Simulation summary

* bulk Y2O3 (space group Ia-3), etch reaction 1/2 Y2O3(s) + 3 HCl(g) + 2 NH3(g) → YCl3(NH3)2(g) + 1.5 H2O(g): r²SCAN+rVV10 ΔE_rxn per atom removed (overall reaction) -1.56 eV
* bulk solid GaF3 (space group R-3c), etch reaction GaF3(s) + PEt3(g) → GaF3(PEt3)(g): HSE06-D3(BJ)//r²SCAN+rVV10 (remark: only r2SCAN+rVV10 has a lab check's verdict) ΔE_rxn per atom removed (overall reaction) 0.60 eV